HSEsol predicts that orthorhombic Al<sub>5</sub>Ru<sub>6</sub>W (space group #65) has a volume of 13.2 Å^3/atom.

r²SCAN predicts that trigonal Mn<sub>2</sub>N (space group #162) has a bulk modulus of 213 GPa.